First-principles data

With HSEsol, we obtain for CuSi in Immm, #71 a calculated band-gap energy of 0.00 eV.
Calculations on FeGeN2 in P63/mmc, #194 with OFR2 yield a calculated band-gap energy of 0.00 eV.
With HSE06, we obtain for AlSc2N3 in P-3m1, #164 (-1.5% biaxial strain in the (0001) plane) a calculated band-gap energy of 1.42 eV.
Calculations on Co3CdGe2 in P6/mmm, #191 with r²SCAN+rVV10 yield a calculated band-gap energy of 0.00 eV.
Calculations on MgIn2S4 (magnesium indium sulfide) in I-4, #82 with r²SCAN+D3(BJ) yield a calculated band-gap energy of 2.49 eV.
Calculations on antiperovskite AgMn3N with HSE06 (remark: not the ground state) yield a calculated band-gap energy of 0.00 eV.
Calculations on Zn2CuSi in Pmm2, #25 (on the lattice of CuZn2Al) with r2SCAN yield a calculated band-gap energy of 0.00 eV.
Calculations on PdK2S2 in Cmc21, #36 with HSE06 yield a calculated band-gap energy of 2.30 eV.
Calculations on AuAlBa2 in P3m1, #156 (on the lattice of Ba2MgAu) with PBEsol yield a calculated band-gap energy of 0.00 eV.
With HISS, we obtain for ordered Mg0.25Cd0.75Te in Pmm2, #25 (+3.6% shear strain between [001] and [010]) a calculated band-gap energy of 2.20 eV.
With vdW-DF2, we obtain for Al5GaPAs5 in P3m1, #156 (-2.4% biaxial strain in the (0001) plane) a calculated band-gap energy of 1.42 eV.
With LDA, we obtain for antiperovskite SnSr3O a calculated band-gap energy of 0.00 eV.
Calculations on Sn2HfS5Se in Cm, #8 (-4.5% uniaxial strain along [001]) with r²SCANh yield a calculated band-gap energy of 1.48 eV.
With PBEsol, we obtain for MgSc2Ti in P4/mmm a calculated band-gap energy of 0.00 eV.
Calculations on LaYO3 (lanthanum yttrium oxide) in P-3m1, #164 (+2% uniaxial strain along [0001], other dimensions held) with DD-r²SCANH yield a calculated band-gap energy of 6.33 eV.
Calculations on ordered Ni5Sn0.5Si0.5 in C2/m, #12 with HSE06 (remark: doubtful: the cell isn't fully relaxed) yield a calculated band-gap energy of 0.00 eV.